When Cd₁₀GdNaO₈S₄ (#1) is calculated with r2SCAN (remark: the magnetic order is undecided), the largest local moment is 6.83 μ_B, the μ_0M is 0.20 T and the energy of the lowest non-ferromagnetic order relative to the ferromagnetic state is 0.0 meV per magnetic atom.
When Ba2MnO4 (Pnma) is calculated with r2SCAN, the largest local moment is 2.17 μ_B, the μ_0M is 0.00 T and the energy of the lowest non-ferromagnetic order relative to the ferromagnetic state is -8 meV per magnetic atom.
When Lu15TaW7TcO48 (P1) is calculated with r2SCAN, the largest local moment is 1.71 μ_B.
When CoZr7Br6 (R-3) is calculated with r2SCAN, the largest local moment is 1.47 μ_B, the μ_0M is 0.00 T and the energy of the lowest non-ferromagnetic order relative to the ferromagnetic state is -28 meV per magnetic atom.
We ran HSE06 on Zn12AuHf11O36 (P1) (remark: the magnetic order is undecided) and found that its largest local moment is 0.37 μ_B and its μ_0M is 0.02 T.
We ran r2SCAN on Nb₃O₁₀Ru₂ (#33) (remark: the magnetic order is undecided) and found that its largest local moment is 0.39 μ_B, its μ_0M is 0.07 T, its abs(P(E_F)) is 100 % and its energy of the lowest non-ferromagnetic order relative to the ferromagnetic state is 2 meV per magnetic atom.
When Ag5Nb8O24 (P222) is calculated with r2SCAN (remark: the magnetic order is undecided), the largest local moment is 0.44 μ_B, the μ_0M is 0.08 T, the abs(P(E_F)) is 100 % and the energy of the lowest non-ferromagnetic order relative to the ferromagnetic state is 1 meV per magnetic atom.
We ran r2SCAN on N₃₂Sr₁₅Ti₁₆ (#99) (remark: the magnetic order is undecided) and found that its largest local moment is 0.06 μ_B, its μ_0M is 0.01 T and its abs(P(E_F)) is 15 %.